DFT results

With DFT-PBEsol, we obtain for SrAg4Ge3 (P4/mmm) a ΔE_f of -0.17 eV per atom.
Calculations on ordered Sn0.25Ge0.125Si0.625 (Imm2, orthorhombic) with DFT-PBEsol yield a ΔE_f of 0.13 eV per atom.